DFT results

Pt4Pd7Ni (space group P-3m1, no. 164) by optB88-vdW => density of states N(E) averaged over approximately EF ± 0.4 eV 1.684 states/eV per atom, spin polarization near EF -10.69 %, largest local spin magnetic moment μ_spin 0.867 μ_B
Sc4PtAu2Zn (space group R-3m), (11-20) surface, 11.7 Å film by r2SCAN meta-GGA => surface energy per unit area 1.3 J/m²
K3BP2 (space group C2/c, no. 15), neutral P-site vacancy, 24-atom supercell, referenced to the pure elements by r2SCAN meta-GGA => formation enthalpy 3.8 eV
Mg3La4Co2 (space group P2/m, no. 10), (110)-oriented surface, film thickness 6.6 Å by DFT (PBEsol) => surface energy per unit area 1.0 J/m²
Ni8AgCu3Sn4 (space group P4/mmm, no. 123), Zn at the Sn position (next to 4 Ag, 2 Cu and 8 Ni), 1/8 substitution by HISS (remark: doubtful: it relaxed to a cell whose proportions differ from the given one's by over 8%) => density of states N(E) averaged over approximately EF ± 0.4 eV 0.342 states/eV per atom
NiBi2F8, Sn at the Bi position in a sheet, 1/6 substitution by r2SCAN+rVV10 (remark: not the ground state) => net magnetic moment of the simulation cell (spin only) 7 μ_B, largest local spin magnetic moment μ_spin 1.752 μ_B
MnCoGe (space group P31m), neutral Ge vacancy (next to 3 Co and 6 Mn), 27-atom cell, from the pure elements by vdW-DF2 (remark: doubtful: it includes the strain energy of another functional's geometry) => formation enthalpy 0.3 eV
BaInBi4 (space group F-43m, no. 216), Sb at the Bi position, x_Sb = 25% by SCAN+rVV10 (remark: doubtful: the cells may differ in a second way, such as a distortion that only some of them made, so their differences needn't come from the stated change) => density of states N(E) averaged over approximately EF ± 0.4 eV 0.440 states/eV per atom
Sr2PdAg, thin (110)-oriented layer, ca. 13 Å thick, outermost silver exchanged for copper by DFT (PBEsol) (remark: doubtful) => density of states N(E) averaged over approximately EF ± 0.2 eV 0.529 states/eV per atom
PbZr3O7 (space group P2_1/m, no. 11), P at the O position (site 6 of 7), 1/28 substitution by r2SCAN+rVV10 => net magnetic moment of the simulation cell (spin only) 1 μ_B, largest local spin magnetic moment μ_spin 0.425 μ_B
γ′-trinickel aluminide (space group Pm-3m, no. 221), Rh at the Al position, 1/8 substitution by PET-OMat-S (machine-learned potential) => ΔE_sub 1.9 eV
Zr4V2C3N3 (space group P3m1), Co substituting for V (next to 6 N), 1 in 6 by DFT (PBEsol) => density of states N(E) averaged over approximately EF ± 0.4 eV 0.343 states/eV per atom, spin polarization near EF -2.49 %, largest local spin magnetic moment μ_spin 1.752 μ_B
Ba2Pt4InSn (space group P-3m1, no. 164) by r2SCAN+SOC => ΔHf -0.7 eV/atom
ScRu2RhGa4 (space group R-3m, no. 166), Ge at the Ga position (next to 6 Ga, 3 Rh, 4 Ru and 1 Sc), 1/16 substitution by HSE12s => density of states N(E) averaged over approximately EF ± 0.4 eV 0.235 states/eV per atom
Ca6PdAu5 (space group Cmmm, no. 65) by DFT (PBEsol) => incompressibility 58 GPa
Ba2AuO2I (space group R-3m, no. 166) by MACE-MPA-0 (machine-learned potential) => ΔHf -2.0 eV/atom
ZnInNO (space group Pca2_1, no. 29), (100)-oriented surface, film thickness 5.9 Å by r2SCAN meta-GGA => valence band maximum below the vacuum level 5.2 eV
Mn3Fe4 (space group R3m, no. 160) by r2SCAN+rVV10 (remark: not the ground state) => spin polarization near EF -51.11 %, largest local spin magnetic moment μ_spin 3.540 μ_B
Fe2NiPt (space group P4/mmm, no. 123) by PBEsol+SOC => net magnetization 1.6 Bohr magnetons per atom
Ti3MoN2 (space group C2/m), (100) surface, 4.2 Å film by HSE06 hybrid DFT (remark: doubtful: it includes the strain energy of another functional's geometry) => surface energy per unit area 1.7 J/m²
Ti5VN3 (space group Cmmm), C substituting for N (site 4 of 4), 1 in 12 by r2SCAN+D3(BJ) => ΔE_sub 2.1 eV
Sr2Rh4CuSb3 (space group C222, no. 21), Au at the Rh position (site 1 of 3), 1/12 substitution by r2SCAN meta-GGA (remark: doubtful: it relaxed to a cell whose proportions differ from the given one's by over 8%) => ΔE_sub 0.9 eV
kotulskite (palladium monotelluride) (space group P6_3/mmc, no. 194), P at the Te position, 1/16 substitution by MGGAC => density of states N(E) averaged over approximately EF ± 0.4 eV 0.510 states/eV per atom
Mg4Zr4Pd3Pt5 (space group Cm) by BEEF-vdW => ΔHf -0.8 eV/atom
Rb2Zn2OS2 (space group C2/m, no. 12), neutral Rb-site vacancy, cell size N_atoms = 28 by r2SCAN meta-GGA => max. displacement of host atoms 0.244 angstrom
SrZn3 (space group C2/m, no. 12), Li at the Zn position (site 3 of 3), 1/27 substitution by GAM => density of states N(E) averaged over approximately EF ± 0.4 eV 0.512 states/eV per atom
CsRbCdNiF6 (space group F-43m) by AM05 (remark: not the ground state) => largest local spin magnetic moment μ_spin 1.631 μ_B
MgZn5Te6 (space group P3m1, no. 156), Ga at the Zn position (site 2 of 5), 1/15 substitution by HSE06 hybrid DFT (remark: doubtful: it includes the strain energy of another functional's geometry) => ΔE_sub 1.4 eV
CaRhFeAsP (space group C2, no. 5) by PBEsol+DMFT => calculated VBM–CBM gap 0.0 eV
RbLiO (space group Pnma, no. 62) by N12-SX => calculated lowest direct band-gap energy E_dir 4.017 eV
Fe2Ir3 (space group R-3m, no. 166) by r2SCAN meta-GGA => length of lattice vector a 2.701 angstrom, unit-cell parameter c 32.15 angstrom, mass per unit volume 16.88 g/cm3, mean nearest-neighbour (NN) spacing 2.612 angstrom, shortest interatomic distance 2.605 angstrom
ScHfRuIr (space group Imm2, no. 44) by PBEsol+DMFT => calculated VBM–CBM gap 0.0 eV